Within GGA-PBEsol, a neutral Fe-on-Ni antisite (FeNi) in L12 Fe3Ni (32-atom simulation cell) (remark: doubtful) is found to have a mean density of states in a window of roughly ±0.4 eV centred on EF of 1.445 states/eV per atom, a spin polarization near EF of 13.75 %, a total magnetic moment per cell of 41.9 Bohr magnetons and a largest on-site spin moment of 2.059 Bohr magnetons.